DFT results

With r²SCAN, we obtain for tetragonal LiCaAlSi2 (I-4m2) a permittivity at 633 nm (ε1) of 13 and a permittivity at 633 nm (ε2) of 20.
Calculations on hexagonal YCuGe (P6_3/mmc) with r²SCAN yield a permittivity at 633 nm (ε1) of -7.1 and a permittivity at 633 nm (ε2) of 18.
With r²SCAN, we obtain for YbIr3B2 (P6/mmm) a permittivity at 633 nm (ε1) of 11 and a permittivity at 633 nm (ε2) of 14.
With r²SCAN, we obtain for orthorhombic CaMgInSn (Pmmm) a permittivity at 633 nm (ε1) of -17 and a permittivity at 633 nm (ε2) of 17.
With r²SCAN, we obtain for Nd2Mn3Cu9P7 (P-6) a permittivity at 633 nm (ε1) of 10 and a permittivity at 633 nm (ε2) of 21.
Calculations on orthorhombic ZrVB2 (Amm2) with r²SCAN yield a permittivity at 633 nm (ε1) of 5.1 and a permittivity at 633 nm (ε2) of 21.
Calculations on tetragonal Hf9InSn2 (P4/mmm) with r²SCAN yield a permittivity at 633 nm (ε1) of -8.1 and a permittivity at 633 nm (ε2) of 18.
Calculations on Ir5Ga3 (Cmmm) with r²SCAN yield a permittivity at 633 nm (ε1) of -0.64 and a permittivity at 633 nm (ε2) of 21.
With r²SCAN, we obtain for trigonal YScCSe (P-3m1) a permittivity at 633 nm (ε1) of 12 and a permittivity at 633 nm (ε2) of 9.0.
With r²SCAN, we obtain for tetragonal Ba2Pd4InSb3 (P-4m2) a permittivity at 633 nm (ε1) of -5.4 and a permittivity at 633 nm (ε2) of 9.2.
With r²SCAN, we obtain for TaNiRhCu (I-4m2) a permittivity at 633 nm (ε1) of 12 and a permittivity at 633 nm (ε2) of 25.
With r²SCAN, we obtain for Pd5Au6Zn (Cmmm) a permittivity at 633 nm (ε1) of -7.3 and a permittivity at 633 nm (ε2) of 15.
With r²SCAN, we obtain for orthorhombic CaZnGa (Pnma) a permittivity at 633 nm (ε1) of 3.0 and a permittivity at 633 nm (ε2) of 26.
Calculations on rhombohedral AgAl (R-3m) with r²SCAN yield a permittivity at 633 nm (ε1) of -25 and a permittivity at 633 nm (ε2) of 21.
Calculations on monoclinic CaY4S4 (C2/m) with r²SCAN yield a permittivity at 633 nm (ε1) of -5.5 and a permittivity at 633 nm (ε2) of 8.0.
With r²SCAN, we obtain for monoclinic Ca3IrZn3 (C2/m) a permittivity at 633 nm (ε1) of -6.5 and a permittivity at 633 nm (ε2) of 14.